Computed values

tetragonal Ga3Ir4NbY2 in P-4m2 was studied in r²SCAN, where its atomic volume equals 18.4 Å³/atom.
triclinic SnUBr6 in P-1 was studied in r2SCAN+rVV10, where its elastic shear modulus equals 4.5 GPa, its Young's modulus equals 11.7 GPa, its lateral contraction ratio ν equals 0.31, its ρ_calc equals 4.79 g/cc, its bulk modulus (K) equals 10.1 GPa and its universal anisotropy factor AU equals 0.49.
CaMgSn2Se4 in P2/m was studied in HSE06, where its computed direct band gap equals 0.85 eV, its computed band gap with SOC equals 0.76 eV and its computed minimum direct band gap with spin-orbit coupling equals 0.81 eV.
Within r²SCAN, monoclinic Ag2O5S in C2/m is found to have a mean net atomic charge of Ag from Bader analysis of 1.06 e, a mean net atomic charge of S from Bader analysis of 4.04 e and a mean net atomic charge of O from Bader analysis of -1.23 e.